DFT results

rev-vdW-DF2//r2SCAN+rVV10 predicts that a neutral Sn atom on C's site in H-terminated C(001)-2×1 diamond (periodic surface cell, 1.01 nm²) (remark: r2SCAN+rVV10 missed its lab check; includes a rearrangement of the surface) has a segregation energy from layer 9 to the surface layer, negative if favorable of -9.61 eV, an E_seg, 9th → 2nd layer (negative if favorable) of -6.48 eV, an E(layer 3, between dimer rows) − E(layer 9) of -3.70 eV, an energy change on moving the atom from the ninth to the third layer, beneath a dimer row of -0.66 eV, a segregation energy to the 4th atomic layer from the 9th, between the dimer rows (negative = energetically favored) of -2.22 eV and a fourth-layer segregation energy under a dimer row, referenced to the ninth layer, negative if favourable of 1.27 eV.
HSE06-D3(BJ)//r2SCAN+rVV10 predicts that a neutral N atom on Si's site in adsorbate-free Si(001)-(2×1) strained biaxially by +3.0% in the surface plane (periodic surface cell, 2.51 nm²) (remark: r2SCAN+rVV10 missed its lab check; a bare dimer is flat rather than buckled in some state; a structure isn't fully relaxed; includes a rearrangement of the surface; its electronic state is in doubt; on this stretched face a flat dimer may be lower) has a segregation energy from layer 9 to the surface layer, negative if favorable of -2.31 eV, a segregation energy to the 4th atomic layer from the 9th, between the dimer rows (negative = energetically favored) of 0.19 eV and a fourth-layer segregation energy under a dimer row, referenced to the ninth layer, negative if favourable of -1.61 eV.